## TaW2SnS8 (Cm), sheet, 2 layers
HSE06+D3(BJ) results
work function Φ: 6.1 eV

## Ga<sub>8</sub>Te<sub>2</sub>Se<sub>3</sub>S<sub>3</sub> (P1, no. 1)
HSE06+D3(BJ) results
calculated largest E<sub>g</sub> near the Fermi energy: 1.274 eV
calculated energy gap between occupied and unoccupied states: 1.274 eV

## Ti<sub>2</sub>VC (P6<sub>3</sub>/mmc, no. 194)
PET-OMat-S (machine-learned potential) results
ΔE<sub>f</sub>: -0.3 eV atom⁻¹

## (101)-oriented NbRu<sub>5</sub>Si<sub>4</sub> surface (P4/mmm, no. 123), 8.6 Å thin film
TM results
remark: doubtful
density of electronic states g(E) within roughly 0.2 eV on either side of the Fermi level: 0.520 states/eV per atom

## (0001)-oriented Au<sub>2</sub>Ga<sub>2</sub>Sb surface (P6<sub>3</sub>/mmc, no. 194), 12.8 Å thin film
r²SCAN results
avg. NN distance r<sub>NN</sub>: 2.664 angstrom
extent of the slab's atomic coordinates along the surface normal: 11.24 angstrom
separation of the closest pair of atoms: 2.607 angstrom

## (10-10)-oriented La<sub>2</sub>Rh<sub>3</sub>Ge surface (P6<sub>3</sub>/mmc, no. 194), 4.9 Å thin film
r²SCAN results
avg. NN distance r<sub>NN</sub>: 2.708 angstrom
extent of the slab's atomic coordinates along the surface normal: 3.536 angstrom
separation of the closest pair of atoms: 2.581 angstrom

## Fe5Ir (P4/mmm)
GGA-PBEsol results
remark: without LO-TO splitting
top zone-centre optical mode: 317 1/cm

## CrGaAl<sub>2</sub> (I4/mmm, no. 139), substitutional Co on the Cr site (Co<sub>Cr</sub>), 1 out of 8
r²SCAN results
density of electronic states g(E) within roughly 0.4 eV on either side of the Fermi level: 0.269 states/eV per atom
spin polarisation near the Fermi level: 5.09 %
net magnetic moment of the simulation cell (spin only): 1.159 Bohr magnetons
maximum atom-resolved spin moment: 2.946 Bohr magnetons

## (110)-oriented Co<sub>3</sub>CuAl<sub>4</sub> surface (P4/mmm, no. 123), 4.0 Å thin film
DFT-LDA results
work function Φ: 4.9 eV

## Te<sub>2</sub>Se (P6<sub>3</sub>mc, no. 186), 2D form, 1-layer slab
r2SCAN+D3(BJ) results
orientationally averaged effective hole mass (harmonic average): 0.619 m_e

## Cd<sub>7</sub>S<sub>3</sub>SeTe<sub>3</sub> (Cm, no. 8), substitutional Sb on the Te site (Sb<sub>Te</sub>) (site 1 of 3), 1 out of 9
DFT-LDA results
calculated energy gap between occupied and unoccupied states: 0.000 eV

## Hf<sub>2</sub>SeTe<sub>3</sub> (Pm, no. 6), 2D form, layer count 3
HISS results
remark: doubtful
CBM depth below vacuum: 4.8 eV

## (11-20)-oriented CsPtF<sub>6</sub> surface (R-3m, no. 166), 12.0 Å thin film
GGA-PBEsol results
work function Φ: 7.8 eV

## (10-10)-oriented Zr<sub>2</sub>Si surface (P-62m, no. 189), 19.0 Å thin film
GGA-PBEsol results
surface energy γ: 2.1 J m⁻²

## (100)-oriented Fe<sub>8</sub>Pt surface (I4/mmm, no. 139), 4.3 Å thin film
GGA-PBEsol results
avg. NN distance r<sub>NN</sub>: 2.400 angstrom
extent of the slab's atomic coordinates along the surface normal: 3.085 angstrom
separation of the closest pair of atoms: 2.344 angstrom

## La<sub>3</sub>PdAl<sub>3</sub>Si<sub>2</sub> (P31m, no. 157), neutral Al on the Si site (Al<sub>Si</sub>), periodic cell with 27 atoms
GGA-PBEsol results
density of electronic states g(E) within roughly 0.4 eV on either side of the Fermi level: 0.511 states/eV per atom

## WMo<sub>2</sub>Al (Fm-3m, no. 225)
DFT-LDA results
density of electronic states g(E) within roughly 0.4 eV on either side of the Fermi level: 0.853 states/eV per atom

## (001)-oriented MoInO<sub>4</sub> surface (P2<sub>1</sub>/c, no. 14), 3.6 Å thin film
GGA-PBEsol results
calculated band gap: 0.4 eV

## ZrCoZn (P31m, no. 157), substitutional Mn on the Co site (Mn<sub>Co</sub>) (9-fold site), 1 out of 9
r²SCAN results
unit-cell parameter a: 6.883 angstrom
unit-cell edge length c: 3.336 angstrom
mean dopant–neighbour distance over the 9 closest atoms: 2.649 angstrom
relative change in volume per atom: 0.275 %

## AlNbO<sub>4</sub> (C2/c, no. 15), neutral Nb vacancy defect (Vac<sub>Nb</sub>), 24-atom supercell, referenced to the pure elements
r²SCAN results
formation energy: 16.8 eV

## Mg<sub>3</sub>Y<sub>3</sub>PdCuGa (P3, no. 143)
r²SCAN results
density of electronic states g(E) within roughly 0.4 eV on either side of the Fermi level: 0.686 states/eV per atom

## V<sub>4</sub>CoOs<sub>3</sub> (Im-3m, no. 229)
DFT-LDA results
net magnetization: 0.3 μ_B/atom

## Zr<sub>2</sub>PtS<sub>6</sub> (P-3m1, no. 164), substitutional Ga on the Pt site (Ga<sub>Pt</sub>), 1 out of 4
r2SCAN+D3(BJ) results
substitution energy: 0.3 eV

## MgCdTe<sub>2</sub> (C2/m, no. 12)
GGA-PBEsol results
remark: doubtful: the average over energy may be far from the value at the Fermi level itself, and can even change the other way
density of electronic states g(E) within roughly 0.4 eV on either side of the Fermi level: 0.327 states/eV per atom